Na2TiSe3 in #12 by r²SCAN+rVV10 => formation energy -1.4 eV/atom
(110) AgCuSiTe3 surface in #9 by r²SCAN => surface energy 0.3 J/m2